missing O atom with N added, near the boundary of amorphous Al2O3 on amorphous InGaZn4O7, 2.2 angstroms inside the InGaZn4O7 (amorphous) from interface 1; HISS (remark: one site in one model; a metastable level in HSE06; the defect moves or rebonds away from this site; includes a wider rearrangement of the stack; the same calculation in HSE06 missed its lab check); +4/+3 CTL referenced to the VBM of amorphous InGaZn4O7: 2.40 eV
near-interfacial N_i defect in an a-HfO2/a-InGaZn4O7 stack, 0.6 Å into the amorphous HfO2 from interface 2, bonded to 3 O at charge +5, bonded to 1 Hf + 1 In + 1 O + 1 Zn at charge -1; HSE06 (remark: one site in one model; a metastable level; includes a wider rearrangement of the stack; this method missed its lab check); +1/0 CTL referenced to the VBM of amorphous InGaZn4O7: 2.41 eV; (+1/0) charge transition level below the CBM of amorphous InGaZn4O7: 0.07 eV; +1/0 CTL referenced to the VBM of amorphous HfO2: 2.41 eV; (+1/0) charge transition level below the CBM of amorphous HfO2: 3.15 eV